{"formula": "Al(N(CH3)2)3 adsorbed on Al-terminated θ-CuAl2(001) precovered with 21.9 Cu per nm²", "case": "1.83 nm² cell", "xc": "rev-vdW-DF2", "remark": "the surface itself rearranges; the layer has a lower arrangement that the search missed; the layer is metastable", "shortest Al–Cu bond length between adsorbate and surface [Å]": 2.47, "shortest N–Cu bond length between adsorbate and surface [Å]": 2.05, "longest aluminum-nitrogen bond length in the adsorbate [Å]": 1.91, "longest carbon-nitrogen bond length in the adsorbate [Å]": 1.48}
{"formula": "adsorbed CH2NH → adsorbed CH2N + adsorbed H on η2-CuAl(001) with Al/Cu termination, lattice axes labelled so that b < c < a", "xc": "r2SCAN+rVV10//rev-vdW-DF2", "remark": "not checked against measurements", "ΔrE for separately adsorbed species [eV]": 0.65}
{"formula": "zero-bias junction of FE ZrO2(001) (Pca2_1) with W-terminated WN(0001) on both sides", "case": "sharp-interface monodomain model, 8 cation planes, WN (NiAs prototype) strained to the film's in-plane cell, cubic fluorite reference for P", "xc": "RPBE on r2SCAN+rVV10 geometries", "remark": "not checked against measurements; the electrode is strained by up to 6.8%", "Ez in the film (+z along the out-of-plane polarization) [MV/cm]": 1.2}
{"formula": "initially bare amorphous HfO2 surface at an adsorbed HCl coverage of 10.0 nm⁻²", "case": "removal of one surface atom as HfCl4(g), in-plane supercell area: 1.20 nm2", "xc": "r2SCAN+rVV10", "remark": "not checked against measurements; a rebuilt layer, which a real surface needn't reach; an upper bound; one patch of a glass that a learned potential made", "minimum removal energy over the sites sampled, any ligands coming from the surface [eV]": 2.14}
{"formula": "Pd/o-Hf0.5Zr0.5O2/Pd stack in short circuit ((001)-oriented Pca2_1 film, (110)-oriented metal)", "case": "8-cation-layer ordered-alloy film, fcc Pd coherently strained to it, single domain, atomically abrupt interfaces, cubic fluorite as the polarization reference, P pointing from layer 1 to the last layer", "xc": "r2SCAN+rVV10", "remark": "not checked against measurements; an electrode reconstructed", "out-of-plane polar shift between the cation and anion sublattices at cation layer 2 [Å]": 0.31, "out-of-plane polar shift between the cation and anion sublattices at cation layer 3 [Å]": 0.31, "out-of-plane polar shift between the cation and anion sublattices at cation layer 4 [Å]": 0.31, "out-of-plane polar shift between the cation and anion sublattices at cation layer 5 [Å]": 0.32, "out-of-plane polar shift between the cation and anion sublattices at cation layer 6 [Å]": 0.32, "out-of-plane polar shift between the cation and anion sublattices at cation layer 7 [Å]": 0.35}
{"formula": "the reaction TaF5* + Si* → TaF4* + SiF* on Si-terminated TaSi2(10-12) precovered with 11.8 Si per nm²", "case": "1.53 nm² cell", "xc": "RPBE//rev-vdW-DF2", "remark": "the surface itself rearranges; the barrier may be too low, as DFT didn't follow the whole path; DFT didn't follow the whole path", "activation energy relative to the separately adsorbed reactants [eV]": 0.93}
{"formula": "wurtzite gallium nitride", "sg": "P6_3mc, No. 186", "case": "In-F pair (In_Ga–F_i), charge 0, spin 1/2, about C1 symmetry, nucleus: In with 4 N at 2.12 to 2.14 Å, part of the defect, 3.44 Å from the atom with the most spin", "xc": "r2SCAN on HSE06 geometries", "remark": "this charge is never the stable one", "spin density integrated over the atom's Voronoi cell [electrons]": 0.000}
{"formula": "diamond cubic silicon", "sg": "Fd-3m, No. 227", "case": "Au-F pair (Au_Si–F_i), global-minimum configuration found for each charge state", "xc": "HSE06", "lowest principal elastic dipole moment at charge +1 and EF = Ev (positive sign: defect expands the lattice) [eV]": 1.2, "middle of the three eigenvalues of the elastic dipole P, charge state q = +1, Fermi level pinned at the VBM, P > 0 for expansion [eV]": 8.0, "highest elastic dipole principal value for the defect with charge +1, Fermi level at the top of the valence band (expansion positive) [eV]": 18.8}
{"formula": "reaction Ru(C6H6)(chd)* → Ru(chd)* + C6H6* on Al-terminated RuAl(100) precovered with 22.3 Ru per nm²", "case": "1.61 nm² cell, chd: 1,3-cyclohexadiene", "xc": "RPBE//rev-vdW-DF2", "remark": "the saddle has no imaginary mode on a rigid slab; the program warned about an electronic state; the search may have missed a lower arrangement of the layer; an earlier saddle may be higher; it binds differently on the clean surface; the clean surface's value is doubtful", "transition-state energy relative to that on the clean surface, both referenced to the gas phase [eV]": -5.66}
{"formula": "rearranged form of amorphous SiO2 with F", "case": "one impact of a neutral 25 eV H atom, incident along the normal, on a line that passes 0.56 Å from F 1.4 Å below the top and 0.92 Å from Si 2.3 Å below the top, slab at 0 K, depths below the host's highest atom, negative above it", "xc": "r2SCAN molecular dynamics", "remark": "one trajectory, not a mean; a learned potential made the glass", "kinetic energy carried by the projectile 0.1 fs into the trajectory [eV]": 25.02, "kinetic energy carried by the projectile 1 fs into the trajectory [eV]": 24.96, "kinetic energy carried by the projectile 2 fs into the trajectory [eV]": 24.53, "kinetic energy carried by the projectile 2.9 fs into the trajectory [eV]": 22.49, "kinetic energy carried by the projectile 3.9 fs into the trajectory [eV]": 15.26, "kinetic energy carried by the projectile 5.1 fs into the trajectory [eV]": 16.48}
{"formula": "initially bare monoclinic ZrO2(-111), after adsorbing 6.8 HBr per nm²", "case": "reaction HBr(g) → HBr(surface, split or whole), 1.33 nm² cell", "xc": "r2SCAN+rVV10", "remark": "not checked against measurements; a rebuilt layer, which a real surface needn't reach", "average ΔE of reaction over the coverage range from 5.3 per nm² to the present coverage [eV]": -0.49}
{"formula": "mixed H/Cl-terminated Ge(111), made from the one-H-per-top-Ge-atom surface by replacing 4.8 H per nm² with Cl", "case": "removal of one surface atom as GeCl2(g), in-plane supercell area: 1.25 nm2", "xc": "r2SCAN+rVV10", "remark": "not checked against measurements; an upper bound", "minimum removal energy over the sites sampled, any ligands coming from the surface [eV]": 4.10}
{"formula": "Sr/Mo co-doped orthorhombic Pbcn HfO2 with 6.25% Sr and 6.25% Mo on the cation sites", "case": "stress-free, Hf28Sr2Mo2O64 SQS supercell, one configuration", "xc": "r2SCAN+rVV10", "effective coordination number (ECN) of Sr": 6.6, "mean interatomic distance from Sr to its bonded neighbors [Å]": 2.423, "effective coordination number (ECN) of Hf": 5.7, "mean interatomic distance from Hf to its bonded neighbors [Å]": 2.083, "effective coordination number (ECN) of Mo": 5.1, "mean interatomic distance from Mo to its bonded neighbors [Å]": 1.887}
{"formula": "HCOOH adsorbate on Pt(111)", "xc": "optB88-vdW//rev-vdW-DF2", "remark": "the same calculation in rev-vdW-DF2 missed its lab check", "adsorption energy, with more negative values meaning stronger binding [eV]": -0.64, "formation energy relative to H2O(g), CH4(g) and H2(g) [eV]": 1.26}
{"formula": "A-type lanthanum oxide", "case": "N-Si pair (N_O–Si_La), global-minimum configuration found for each charge state", "xc": "HSE06", "remark": "not checked against measurements", "lowest principal elastic dipole moment at charge -2 and EF = Ev (positive sign: defect expands the lattice) [eV]": 4.0, "middle of the three eigenvalues of the elastic dipole P, charge state q = -2, Fermi level pinned at the VBM, P > 0 for expansion [eV]": 5.0, "highest elastic dipole principal value for the defect with charge -2, Fermi level at the top of the valence band (expansion positive) [eV]": 10.6}
{"formula": "loss of one H atom from adsorbed CH3CH2C(O)CHCCCH to the Ir(100) surface, leaving CH2CH2C(O)CHCCCH* and H*", "xc": "harmonic transition-state theory on optB88-vdW//rev-vdW-DF2", "remark": "the same calculation in rev-vdW-DF2 missed its lab check on barriers", "log10 k_fwd (s⁻¹) at 200 °C": 7.9, "log10 k_fwd (s⁻¹) at 300 °C": 8.7, "log10 k_fwd (s⁻¹) at 400 °C": 9.3, "log10 of the backward rate constant in site⁻¹ s⁻¹ at 300 °C and unit coverages": 5.6}
{"formula": "a-In-Ga-O (cation ratio In:Ga = 1:2)", "case": "In atom (neighbours O at 2.09, 2.15, 2.17, 2.18, 2.20 and 2.30 Å; nearest metal In at 3.04 Å; 4.76 Å from the defect) at an O vacancy (charge +1; the missing O was bonded to 3 Ga; nearest metals Ga at 1.6 Å, Ga at 1.8 Å, Ga at 2.1 Å, In at 3.1 Å and Ga at 3.6 Å)", "xc": "LAK on r2SCAN geometries", "remark": "not checked against measurements; a learned potential made the glass; it may ionize in a larger cell; the isotropic part lacks core polarization; this form is never the stable one in HSE06", "¹¹⁵In Fermi contact hyperfine coupling [MHz]": 84.0, "principal ¹¹⁵In hyperfine coupling constant of least magnitude [MHz]": 82.0, "¹¹⁵In hyperfine coupling tensor principal component (intermediate in magnitude) [MHz]": 83.0, "largest-magnitude principal value of the ¹¹⁵In hyperfine tensor [MHz]": 87.0}
{"formula": "a-Ga-Zn-O (cation ratio Ga:Zn = 2:1)", "case": "O atom (neighbours Ga at 1.85 Å (which has 4 O), Ga at 1.85 Å (4 O), Zn at 2.02 Å (4 O)), quenched sample no. 4, free of defects, convolved with a 1 eV broadening function, energies calibrated on the observed peak of ZnO", "xc": "LAK with a full core hole on r2SCAN geometries", "remark": "not checked against measurements; a learned potential made the glass", "σ_peak (O K-edge absorption, 1st of 3 peaks) [Mb]": 1.01, "oxygen K-edge photoabsorption cross section at peak 2 of 3 [Mb]": 0.95, "O K-edge XAS peak height (absolute cross section, 3rd of 3 peaks) [Mb]": 0.41}
{"formula": "O on B's site beside O on N's site in free-standing monolayer h-BN", "xc": "r2SCAN+rVV10", "remark": "the same atoms are lower as another defect; depends on the cell's size; a lower bound, as the guest's own compounds aren't counted; not checked against measurements", "neutral defect formation energy (B-rich, O from O2 gas) [eV]": 0.58, "neutral defect formation energy (N-rich, O from O2 gas) [eV]": 0.58}
{"formula": "dissociation of adsorbed H2O to adsorbed OH and H on Rh(211) with 1.7 preadsorbed acetylacetonate ligands per nm²", "case": "1.78 nm² cell, acac: acetylacetonate", "xc": "harmonic transition-state theory on RPBE//rev-vdW-DF2", "log10 k_fwd (s⁻¹) at 200 °C": 3.3, "log10 k_fwd (s⁻¹) at 300 °C": 5.0, "log10 k_fwd (s⁻¹) at 400 °C": 6.2, "log10 of the backward rate constant in site⁻¹ s⁻¹ at 300 °C and unit coverages": 2.8}
{"formula": "amorphous 3:1:1 indium-gallium-zinc oxide", "case": "O atom (bonded to 3 In and 1 Zn at 2.03 to 2.24 Å), non-defective cell, melt-quench realization 7", "xc": "LAK on r2SCAN geometries", "remark": "such values missed their lab check; a learned potential made the glass", "nuclear quadrupole coupling constant C_Q of ¹⁷O [MHz]": 2.07}
{"formula": "Pca21 ZrO2 with Se replacing 1.56% of the anions", "case": "stress-free Zr32O63Se supercell, uniform polarization switching through the Pbcm phase, oxygen passing through the cation planes", "xc": "r2SCAN", "remark": "the same calculation in r2SCAN+rVV10 missed its lab check; real films switch at far lower fields", "intrinsic coercive field from the maximum slope of the switching path, forward [MV/cm]": 12.7, "backward intrinsic coercive field (maximum-slope estimate from the switching path) [MV/cm]": 12.6}
{"formula": "one C atom replacing O in the vicinity of the bixbyite-type In2O3(001)/amorphous Al2O3 interface", "case": "located in bixbyite-type In2O3 at a distance of 6.2 Å from interface 1", "xc": "HISS", "remark": "one site in one model; includes a wider rearrangement of the stack; an unsure charge correction; its depth differs with its charge; the same calculation in HSE06 missed its lab check", "E(+6/+2) − EV in bixbyite In2O3 [eV]": 2.96}
{"formula": "InGaZnO4 with an amorphous structure", "case": "O atom (bonded to 1 In, 1 Ga and 1 Zn; 2.53 Å from the defect) at an O vacancy holding one H (charge -1; as H on metal; the missing O was bonded to 1 In and 2 Ga; nearest metals Ga at 1.7 Å, Ga at 1.8 Å, In at 2.4 Å, Zn at 2.8 Å and Zn at 3.2 Å)", "xc": "LAK on r2SCAN geometries", "remark": "such values missed their lab check; a learned potential made the glass; metals trap two of the electrons, and in HSE06 such forms are almost never as stable as charge +1", "nuclear quadrupole coupling constant C_Q of ¹⁷O [MHz]": 4.72}
{"formula": "silicon carbide (SiC)", "sg": "P6_3mc, No. 186", "case": "molybdenum on the silicon sublattice at the Si core of a vacancy-type Frank partial, 4H polytype, b = 1/4[0001], line direction ⟨11-20⟩, fault plane (0001), lowest-energy core found, one defect every 12.3 Å along the line", "xc": "HSE06 on r2SCAN geometries", "remark": "not checked against measurements", "equilibrium charge state q at the dislocation core for EF = E_VBM + Eg/2 [e]": 0.00, "ground-state charge of the defect in bulk material away from the dislocation, EF at the middle of the band gap [e]": 0.00, "(+2/+1) transition level above the bulk valence band maximum for the defect at the dislocation core [eV]": 0.62, "(+1/0) transition level above the bulk valence band maximum for the defect at the dislocation core [eV]": 1.27, "(+2/+1) transition level above the bulk valence band maximum for the defect in bulk material [eV]": 0.54, "(+1/0) transition level above the bulk valence band maximum for the defect in bulk material [eV]": 1.19}
{"formula": "Si0.5Ge0.5 (100) (2x1, H termination, 1 H/dimer atom)", "case": "reaction Si-H* + InMe3 → Si-InMe2* + CH4 (ligand exchange on a hydrogen-ended surface), 1.22 nm² simulation cell", "xc": "transition-state theory on RPBE//r2SCAN+rVV10", "remark": "not checked against measurements; one random arrangement of the alloy", "log10 of the reaction rate per free site in s⁻¹ from the gas at 1 Torr and 100 °C": -21.5, "log10 of the reaction rate per free site in s⁻¹ from the gas at 1 Torr and 200 °C": -17.0, "log10 of the reaction rate per free site in s⁻¹ from the gas at 1 Torr and 300 °C": -14.0, "log10 of the reaction rate per free site in s⁻¹ from the gas at 1 Torr and 400 °C": -11.9}
{"formula": "solid Re(C12H21N2)O3 (C12H21N2 has SMILES Cc1c(C(C)(C)C)n[n-]c1C(C)(C)C)", "case": "4 formula units per primitive cell of the P21/c molecular crystal", "xc": "r2SCAN-D4//rev-vdW-DF2", "remark": "the same calculation in rev-vdW-DF2 missed its lab check on differences between like compounds", "vibrationless sublimation energy Δ_subE at 0 K [kJ mol⁻¹]": 122.3, "sublimation enthalpy at 298 K from the static energy with a −2RT correction [kJ mol⁻¹]": 117.3, "van der Waals (D4) contribution to the static-lattice sublimation energy [kJ mol⁻¹]": 67.6}
{"formula": "rock salt AlN with Li on 2.08% of the cation sites and Hf on 4.17% of the cation sites", "case": "stress-free, one quasi-random Al45Hf2LiN48 cell", "xc": "HSE06 on r2SCAN+rVV10 geometries", "remark": "not checked against measurements", "valence band top measured from that of the wurtzite phase, using anion alignment [eV]": 0.18, "conduction band edge position relative to the wurtzite conduction band edge, aligned at the anions [eV]": -1.01}
{"formula": "gaseous YMe2(OH)", "case": "name: hydroxodimethylyttrium", "xc": "binary-encounter-Bethe (BEB) theory on G0W0 levels//ωB97X-D3(BJ)", "remark": "not checked against measurements", "total electron-impact ionization cross section at 10 eV [Å²]": 0.475, "total electron-impact ionization cross section at 12 eV [Å²]": 1.31, "total electron-impact ionization cross section at 15 eV [Å²]": 3.34, "total electron-impact ionization cross section at 20 eV [Å²]": 6.61, "total electron-impact ionization cross section at 30 eV [Å²]": 10.8, "total electron-impact ionization cross section at 50 eV [Å²]": 13.9}
{"formula": "a-Ga-Zn-O (cation ratio Ga:Zn = 5:1)", "case": "Ga atom (bonded to 5 O at 1.90 to 1.97 Å), non-defective cell, melt-quench realization 3", "xc": "r2SCAN with semicore states", "remark": "such values missed their lab check; a learned potential made the glass", "quadrupole interaction constant C_Q of the ⁷¹Ga nucleus [MHz]": 19.7}
{"formula": "parallel bilayer of CdBr2 midway between AbC AbC and AbC BcA stacking", "case": "atomic planes listed from the bottom, A/B/C for anions and a/b/c for cations", "xc": "HSE06-D3(BJ) on r2SCAN+rVV10 geometries", "remark": "not checked against measurements; sensitive to the layer spacing, which this method didn't relax", "E_rel (reference: AbC AbC stacking) [meV per unit cell]": 18.22}
{"formula": "nickel monoaluminide (NiAl)", "sg": "Pm-3m, No. 221", "case": "randomly distributed substitutional Zn on Al sites, 11.8 defects per 100 lattice sites, i.e. 24% of the Al sublattice", "xc": "PBEsol", "smallest nearest-neighbour separation between zinc atoms [Å]": 2.82, "shortest Zn–Al distance [Å]": 2.82, "shortest Zn–Ni distance [Å]": 2.46, "smallest nearest-neighbour separation between aluminum atoms [Å]": 2.84, "shortest Al–Ni distance [Å]": 2.44, "smallest nearest-neighbour separation between nickel atoms [Å]": 2.78}